Calculated properties

PBE0 gives CuCl₃ (#12) (remark: not the ground state) a magnetization M of 0.5 Bohr magnetons per atom.
LDA predicts that Bi₄S₄Br₂ICl (#42) has an enthalpy of formation of -0.7 eV/atom.
PET-OMat-S (machine-learned potential) predicts that Fe₂Rh₆Al₃Ga (#107) has a volume per atom of 14 A^3/atom.
PET-OMAD-S (machine-learned potential) gives SrGa₂P₂ (#194) an elastic tensor component C44 of 44.80 GPa, a ν_H of 0.197, a longitudinal wave speed c_L in a polycrystal of 5.215 km s⁻¹, an aggregate shear-wave velocity V_S of 3.204 km s⁻¹ and a θ_D^el of 376.6 K.